When an ultrathin sheet of Ga₆Te₄SeS is calculated with revPBE (remark: doubtful: it includes the strain energy of another functional's geometry), the enthalpy of mixing from the two-dimensional end members Ga$_{3}$Te$_{2}$Se and Ga$_{3}$Te$_{2}$S of the same structure type is 0.331 meV per atom.